Computed values

Formula, Symmetry, Case, Theory, "Minimum vertical separation between the two lowest conduction bands near the CBM (HSE06 without SOC, up to 5 eV) [eV]"
perovskite potassium tantalum oxide, -, carriers: electrons, HSE06 hybrid DFT, 0.00
PbSn2PoTe2, "I4/mmm, no. 139", carriers: electrons, HSE06 hybrid DFT, 0.43